First-principles data

gaseous TiCl4(NCMe), name: (acetonitrile)tetrachlorotitanium
functional: binary-encounter-Bethe (BEB) theory on Hartree-Fock orbitals with an ωB97M-V threshold
remark: not checked against measurements; Hartree-Fock's electronic state may differ from DFT's
total electron-impact ionization cross section at 12 eV: 0.383 Å²
total electron-impact ionization cross section at 15 eV: 2.49 Å²
total electron-impact ionization cross section at 20 eV: 7.47 Å²
total electron-impact ionization cross section at 30 eV: 14.3 Å²
total electron-impact ionization cross section at 50 eV: 20.0 Å²
total electron-impact ionization cross section at 70 eV: 21.2 Å²

gaseous RuF2, name: ruthenium difluoride
functional: binary-encounter-Bethe (BEB) theory on Hartree-Fock orbitals with an ωB97M-V threshold
remark: not checked against measurements; Hartree-Fock's electronic state may differ from DFT's
total electron-impact ionization cross section at 12 eV: 0.0553 Å²
total electron-impact ionization cross section at 15 eV: 0.264 Å²
total electron-impact ionization cross section at 20 eV: 1.27 Å²
total electron-impact ionization cross section at 30 eV: 3.22 Å²
total electron-impact ionization cross section at 50 eV: 5.15 Å²
total electron-impact ionization cross section at 70 eV: 5.92 Å²

gaseous BH2(vinyl), name: vinylborane
functional: binary-encounter-Bethe (BEB) theory on Hartree-Fock orbitals with an ωB97M-V threshold
remark: not checked against measurements
total electron-impact ionization cross section at 12 eV: 0.148 Å²
total electron-impact ionization cross section at 15 eV: 0.871 Å²
total electron-impact ionization cross section at 20 eV: 2.46 Å²
total electron-impact ionization cross section at 30 eV: 4.92 Å²
total electron-impact ionization cross section at 50 eV: 6.89 Å²
total electron-impact ionization cross section at 70 eV: 7.27 Å²

gaseous MnF2, name: manganese difluoride
functional: binary-encounter-Bethe (BEB) theory on Hartree-Fock orbitals with an ωB97M-V threshold
remark: not checked against measurements; Hartree-Fock's electronic state may differ from DFT's
total electron-impact ionization cross section at 12 eV: 0.00742 Å²
total electron-impact ionization cross section at 15 eV: 0.0755 Å²
total electron-impact ionization cross section at 20 eV: 0.783 Å²
total electron-impact ionization cross section at 30 eV: 2.28 Å²
total electron-impact ionization cross section at 50 eV: 3.86 Å²
total electron-impact ionization cross section at 70 eV: 4.56 Å²

gaseous ScCl3(AsH3), name: (arsine)trichloroscandium
functional: binary-encounter-Bethe (BEB) theory on Hartree-Fock orbitals with an ωB97M-V threshold
remark: not checked against measurements; Hartree-Fock's electronic state may differ from DFT's
total electron-impact ionization cross section at 12 eV: 0.224 Å²
total electron-impact ionization cross section at 15 eV: 2.34 Å²
total electron-impact ionization cross section at 20 eV: 6.88 Å²
total electron-impact ionization cross section at 30 eV: 12.4 Å²
total electron-impact ionization cross section at 50 eV: 16.6 Å²
total electron-impact ionization cross section at 70 eV: 17.2 Å²

gaseous RhF2Cl, name: chlorodifluororhodium
functional: binary-encounter-Bethe (BEB) theory on Hartree-Fock orbitals with an ωB97M-V threshold
remark: not checked against measurements; Hartree-Fock's electronic state may differ from DFT's
total electron-impact ionization cross section at 12 eV: 0.0413 Å²
total electron-impact ionization cross section at 15 eV: 0.500 Å²
total electron-impact ionization cross section at 20 eV: 1.90 Å²
total electron-impact ionization cross section at 30 eV: 4.65 Å²
total electron-impact ionization cross section at 50 eV: 7.38 Å²
total electron-impact ionization cross section at 70 eV: 8.34 Å²

gaseous HfCl3(OiPr), name: trichloro(isopropoxo)hafnium
functional: binary-encounter-Bethe (BEB) theory on Hartree-Fock orbitals with an ωB97M-V threshold
remark: not checked against measurements; Hartree-Fock's electronic state may differ from DFT's
total electron-impact ionization cross section at 12 eV: 0.337 Å²
total electron-impact ionization cross section at 15 eV: 2.16 Å²
total electron-impact ionization cross section at 20 eV: 7.25 Å²
total electron-impact ionization cross section at 30 eV: 14.3 Å²
total electron-impact ionization cross section at 50 eV: 20.3 Å²
total electron-impact ionization cross section at 70 eV: 21.7 Å²

gaseous InF2, name: indium difluoride
functional: binary-encounter-Bethe (BEB) theory on Hartree-Fock orbitals with an ωB97M-V threshold
remark: not checked against measurements
total electron-impact ionization cross section at 12 eV: 0.129 Å²
total electron-impact ionization cross section at 15 eV: 0.319 Å²
total electron-impact ionization cross section at 20 eV: 1.14 Å²
total electron-impact ionization cross section at 30 eV: 2.63 Å²
total electron-impact ionization cross section at 50 eV: 4.44 Å²
total electron-impact ionization cross section at 70 eV: 5.21 Å²

gaseous PbOF2, name: difluorooxolead
functional: binary-encounter-Bethe (BEB) theory on Hartree-Fock orbitals with an ωB97M-V threshold
remark: not checked against measurements; too low, as an outer core shell is left out
total electron-impact ionization cross section at 12 eV: 0.0605 Å²
total electron-impact ionization cross section at 15 eV: 0.345 Å²
total electron-impact ionization cross section at 20 eV: 1.35 Å²
total electron-impact ionization cross section at 30 eV: 3.39 Å²
total electron-impact ionization cross section at 50 eV: 5.42 Å²
total electron-impact ionization cross section at 70 eV: 6.19 Å²

gaseous C6F12O, name: perfluoro(2-methyl-3-pentanone)
functional: binary-encounter-Bethe (BEB) theory on Hartree-Fock orbitals with an ωB97M-V threshold
remark: not checked against measurements
total electron-impact ionization cross section at 12 eV: 0.0218 Å²
total electron-impact ionization cross section at 15 eV: 0.196 Å²
total electron-impact ionization cross section at 20 eV: 0.937 Å²
total electron-impact ionization cross section at 30 eV: 5.99 Å²
total electron-impact ionization cross section at 50 eV: 13.3 Å²
total electron-impact ionization cross section at 70 eV: 16.8 Å²

gaseous SF2Br, name: bromodifluorosulfur
functional: binary-encounter-Bethe (BEB) theory on Hartree-Fock orbitals with an ωB97M-V threshold
remark: not checked against measurements
total electron-impact ionization cross section at 12 eV: 0.100 Å²
total electron-impact ionization cross section at 15 eV: 0.694 Å²
total electron-impact ionization cross section at 20 eV: 2.11 Å²
total electron-impact ionization cross section at 30 eV: 4.65 Å²
total electron-impact ionization cross section at 50 eV: 7.11 Å²
total electron-impact ionization cross section at 70 eV: 7.90 Å²

gaseous GaCl3(CO), name: carbonyltrichlorogallium
functional: binary-encounter-Bethe (BEB) theory on Hartree-Fock orbitals with an ωB97M-V threshold
remark: not checked against measurements
total electron-impact ionization cross section at 12 eV: 0.0442 Å²
total electron-impact ionization cross section at 15 eV: 1.30 Å²
total electron-impact ionization cross section at 20 eV: 4.39 Å²
total electron-impact ionization cross section at 30 eV: 8.86 Å²
total electron-impact ionization cross section at 50 eV: 12.7 Å²
total electron-impact ionization cross section at 70 eV: 13.7 Å²

gaseous PH3, name: phosphine
functional: binary-encounter-Bethe (BEB) theory on Hartree-Fock orbitals with an ωB97M-V threshold
remark: not checked against measurements
total electron-impact ionization cross section at 12 eV: 0.253 Å²
total electron-impact ionization cross section at 15 eV: 0.863 Å²
total electron-impact ionization cross section at 20 eV: 2.17 Å²
total electron-impact ionization cross section at 30 eV: 3.76 Å²
total electron-impact ionization cross section at 50 eV: 4.79 Å²
total electron-impact ionization cross section at 70 eV: 4.82 Å²

gaseous IrCl3(OH), name: trichloro(hydroxo)iridium
functional: binary-encounter-Bethe (BEB) theory on Hartree-Fock orbitals with an ωB97M-V threshold
remark: not checked against measurements; its ionization threshold is unsure; Hartree-Fock's electronic state may differ from DFT's
total electron-impact ionization cross section at 12 eV: 0.0873 Å²
total electron-impact ionization cross section at 15 eV: 1.13 Å²
total electron-impact ionization cross section at 20 eV: 4.31 Å²
total electron-impact ionization cross section at 30 eV: 9.09 Å²
total electron-impact ionization cross section at 50 eV: 13.3 Å²
total electron-impact ionization cross section at 70 eV: 14.4 Å²

gaseous SiH3(nPr), name: propylsilane
functional: binary-encounter-Bethe (BEB) theory on Hartree-Fock orbitals with an ωB97M-V threshold
remark: not checked against measurements
total electron-impact ionization cross section at 12 eV: 0.157 Å²
total electron-impact ionization cross section at 15 eV: 1.28 Å²
total electron-impact ionization cross section at 20 eV: 4.20 Å²
total electron-impact ionization cross section at 30 eV: 8.48 Å²
total electron-impact ionization cross section at 50 eV: 11.8 Å²
total electron-impact ionization cross section at 70 eV: 12.4 Å²

gaseous IrFCl2, name: dichlorofluoroiridium
functional: binary-encounter-Bethe (BEB) theory on Hartree-Fock orbitals with an ωB97M-V threshold
remark: not checked against measurements; Hartree-Fock's electronic state may differ from DFT's
total electron-impact ionization cross section at 12 eV: 0.0925 Å²
total electron-impact ionization cross section at 15 eV: 0.892 Å²
total electron-impact ionization cross section at 20 eV: 3.21 Å²
total electron-impact ionization cross section at 30 eV: 6.84 Å²
total electron-impact ionization cross section at 50 eV: 10.1 Å²
total electron-impact ionization cross section at 70 eV: 11.0 Å²

gaseous TaCl5(SMe2), name: pentachloro(dimethyl sulfide)tantalum
functional: binary-encounter-Bethe (BEB) theory on Hartree-Fock orbitals with an ωB97M-V threshold
remark: not checked against measurements; Hartree-Fock's electronic state may differ from DFT's
total electron-impact ionization cross section at 12 eV: 0.344 Å²
total electron-impact ionization cross section at 15 eV: 2.82 Å²
total electron-impact ionization cross section at 20 eV: 9.42 Å²
total electron-impact ionization cross section at 30 eV: 18.5 Å²
total electron-impact ionization cross section at 50 eV: 25.9 Å²
total electron-impact ionization cross section at 70 eV: 27.4 Å²

gaseous NbCl5(PH3), name: pentachloro(phosphine)niobium
functional: binary-encounter-Bethe (BEB) theory on Hartree-Fock orbitals with an ωB97M-V threshold
remark: not checked against measurements; Hartree-Fock's electronic state may differ from DFT's
total electron-impact ionization cross section at 12 eV: 0.256 Å²
total electron-impact ionization cross section at 15 eV: 2.37 Å²
total electron-impact ionization cross section at 20 eV: 8.13 Å²
total electron-impact ionization cross section at 30 eV: 15.8 Å²
total electron-impact ionization cross section at 50 eV: 21.9 Å²
total electron-impact ionization cross section at 70 eV: 23.0 Å²

gaseous LaCl3(C2H4), name: trichloro(ethylene)lanthanum
functional: binary-encounter-Bethe (BEB) theory on Hartree-Fock orbitals with an ωB97M-V threshold
remark: not checked against measurements; Hartree-Fock's electronic state may differ from DFT's
total electron-impact ionization cross section at 12 eV: 0.272 Å²
total electron-impact ionization cross section at 15 eV: 2.98 Å²
total electron-impact ionization cross section at 20 eV: 7.50 Å²
total electron-impact ionization cross section at 30 eV: 13.3 Å²
total electron-impact ionization cross section at 50 eV: 18.1 Å²
total electron-impact ionization cross section at 70 eV: 19.0 Å²

gaseous InCl2(OSiMe3), name: dichloro(trimethylsiloxo)indium
functional: binary-encounter-Bethe (BEB) theory on Hartree-Fock orbitals with an ωB97M-V threshold
remark: not checked against measurements
total electron-impact ionization cross section at 12 eV: 0.442 Å²
total electron-impact ionization cross section at 15 eV: 2.20 Å²
total electron-impact ionization cross section at 20 eV: 7.39 Å²
total electron-impact ionization cross section at 30 eV: 14.5 Å²
total electron-impact ionization cross section at 50 eV: 20.7 Å²
total electron-impact ionization cross section at 70 eV: 22.2 Å²

gaseous BS, name: boron monosulfide
functional: binary-encounter-Bethe (BEB) theory on Hartree-Fock orbitals with an ωB97M-V threshold
remark: not checked against measurements
total electron-impact ionization cross section at 12 eV: 0.181 Å²
total electron-impact ionization cross section at 15 eV: 1.09 Å²
total electron-impact ionization cross section at 20 eV: 2.53 Å²
total electron-impact ionization cross section at 30 eV: 4.21 Å²
total electron-impact ionization cross section at 50 eV: 5.32 Å²
total electron-impact ionization cross section at 70 eV: 5.38 Å²

gaseous WO2Cl2, name: dichlorodioxotungsten
functional: binary-encounter-Bethe (BEB) theory on Hartree-Fock orbitals with an ωB97M-V threshold
remark: not checked against measurements; Hartree-Fock's electronic state may differ from DFT's
total electron-impact ionization cross section at 12 eV: 0.0355 Å²
total electron-impact ionization cross section at 15 eV: 0.724 Å²
total electron-impact ionization cross section at 20 eV: 3.14 Å²
total electron-impact ionization cross section at 30 eV: 6.99 Å²
total electron-impact ionization cross section at 50 eV: 10.5 Å²
total electron-impact ionization cross section at 70 eV: 11.5 Å²

gaseous C3H8, name: propane
functional: binary-encounter-Bethe (BEB) theory on Hartree-Fock orbitals with an ωB97M-V threshold
remark: not checked against measurements; its ionization threshold is unsure
total electron-impact ionization cross section at 12 eV: 0.0250 Å²
total electron-impact ionization cross section at 15 eV: 0.649 Å²
total electron-impact ionization cross section at 20 eV: 2.56 Å²
total electron-impact ionization cross section at 30 eV: 5.48 Å²
total electron-impact ionization cross section at 50 eV: 7.97 Å²
total electron-impact ionization cross section at 70 eV: 8.51 Å²

gaseous SiHMeCl2, name: dichloro(methyl)silane
functional: binary-encounter-Bethe (BEB) theory on Hartree-Fock orbitals with an ωB97M-V threshold
remark: not checked against measurements
total electron-impact ionization cross section at 12 eV: 0.0923 Å²
total electron-impact ionization cross section at 15 eV: 1.10 Å²
total electron-impact ionization cross section at 20 eV: 4.02 Å²
total electron-impact ionization cross section at 30 eV: 8.15 Å²
total electron-impact ionization cross section at 50 eV: 11.4 Å²
total electron-impact ionization cross section at 70 eV: 12.0 Å²

gaseous GeMe3Cl, name: chlorotrimethylgermane
functional: binary-encounter-Bethe (BEB) theory on Hartree-Fock orbitals with an ωB97M-V threshold
remark: not checked against measurements
total electron-impact ionization cross section at 12 eV: 0.476 Å²
total electron-impact ionization cross section at 15 eV: 1.91 Å²
total electron-impact ionization cross section at 20 eV: 5.57 Å²
total electron-impact ionization cross section at 30 eV: 10.7 Å²
total electron-impact ionization cross section at 50 eV: 14.7 Å²
total electron-impact ionization cross section at 70 eV: 15.3 Å²

gaseous PO2I, name: iododioxophosphorus
functional: binary-encounter-Bethe (BEB) theory on Hartree-Fock orbitals with an ωB97M-V threshold
remark: not checked against measurements
total electron-impact ionization cross section at 12 eV: 0.169 Å²
total electron-impact ionization cross section at 15 eV: 1.09 Å²
total electron-impact ionization cross section at 20 eV: 3.04 Å²
total electron-impact ionization cross section at 30 eV: 5.99 Å²
total electron-impact ionization cross section at 50 eV: 8.46 Å²
total electron-impact ionization cross section at 70 eV: 9.06 Å²

gaseous GeF4(py), name: tetrafluoro(pyridine)germanium
functional: binary-encounter-Bethe (BEB) theory on Hartree-Fock orbitals with an ωB97M-V threshold
remark: not checked against measurements
total electron-impact ionization cross section at 12 eV: 0.136 Å²
total electron-impact ionization cross section at 15 eV: 0.778 Å²
total electron-impact ionization cross section at 20 eV: 2.92 Å²
total electron-impact ionization cross section at 30 eV: 8.10 Å²
total electron-impact ionization cross section at 50 eV: 13.6 Å²
total electron-impact ionization cross section at 70 eV: 15.6 Å²

gaseous IrF3, name: iridium trifluoride
functional: binary-encounter-Bethe (BEB) theory on Hartree-Fock orbitals with an ωB97M-V threshold
remark: not checked against measurements; Hartree-Fock's electronic state may differ from DFT's
total electron-impact ionization cross section at 12 eV: 0.0284 Å²
total electron-impact ionization cross section at 15 eV: 0.217 Å²
total electron-impact ionization cross section at 20 eV: 1.04 Å²
total electron-impact ionization cross section at 30 eV: 3.30 Å²
total electron-impact ionization cross section at 50 eV: 5.69 Å²
total electron-impact ionization cross section at 70 eV: 6.68 Å²

gaseous SnCl3(NCO), name: trichloro(isocyanato)tin
functional: binary-encounter-Bethe (BEB) theory on Hartree-Fock orbitals with an ωB97M-V threshold
remark: not checked against measurements
total electron-impact ionization cross section at 12 eV: 0.0379 Å²
total electron-impact ionization cross section at 15 eV: 1.01 Å²
total electron-impact ionization cross section at 20 eV: 4.39 Å²
total electron-impact ionization cross section at 30 eV: 9.53 Å²
total electron-impact ionization cross section at 50 eV: 14.0 Å²
total electron-impact ionization cross section at 70 eV: 15.1 Å²

gaseous PCl3, name: phosphorus trichloride
functional: binary-encounter-Bethe (BEB) theory on Hartree-Fock orbitals with an ωB97M-V threshold
remark: not checked against measurements
total electron-impact ionization cross section at 12 eV: 0.235 Å²
total electron-impact ionization cross section at 15 eV: 1.34 Å²
total electron-impact ionization cross section at 20 eV: 4.23 Å²
total electron-impact ionization cross section at 30 eV: 8.21 Å²
total electron-impact ionization cross section at 50 eV: 11.4 Å²
total electron-impact ionization cross section at 70 eV: 12.0 Å²

gaseous NCO, name: the neutral radical of the isocyanato ligand
functional: binary-encounter-Bethe (BEB) theory on Hartree-Fock orbitals with an ωB97M-V threshold
remark: not checked against measurements
total electron-impact ionization cross section at 12 eV: 0.000211 Å²
total electron-impact ionization cross section at 15 eV: 0.138 Å²
total electron-impact ionization cross section at 20 eV: 0.674 Å²
total electron-impact ionization cross section at 30 eV: 1.94 Å²
total electron-impact ionization cross section at 50 eV: 3.25 Å²
total electron-impact ionization cross section at 70 eV: 3.75 Å²

gaseous Si(O)MeCl, name: chloro(methyl)oxosilicon
functional: binary-encounter-Bethe (BEB) theory on Hartree-Fock orbitals with an ωB97M-V threshold
remark: not checked against measurements
total electron-impact ionization cross section at 12 eV: 0.118 Å²
total electron-impact ionization cross section at 15 eV: 0.771 Å²
total electron-impact ionization cross section at 20 eV: 2.89 Å²
total electron-impact ionization cross section at 30 eV: 6.14 Å²
total electron-impact ionization cross section at 50 eV: 8.97 Å²
total electron-impact ionization cross section at 70 eV: 9.67 Å²